First-principles data

compound; symmetry; method; hyperbolic window width [eV]; mean imaginary dielectric constant ε₂ due to interband transitions at wavelengths of 800 to 2500 nm
Ni8AlGe2; C2/m; r²SCAN; 0.00; 41
CaAu4ZnIn2; R-3m; r²SCAN; 0.00; 39
intermetallic YZr3; P6_3/mmc; r²SCAN; 0.00; 45
intermetallic YAg8Al4; I4/mmm; r²SCAN; 0.00; 44
intermetallic La4Pt2Au5; P2/m; r²SCAN; 0.00; 31
intermetallic Fe2IrZn; P4/mmm; r²SCAN; 0.00; 34
intermetallic Y2PtAg3; Pmm2; r²SCAN; 0.00; 36
BaCu2Ag; R-3m; r²SCAN; 0.00; 32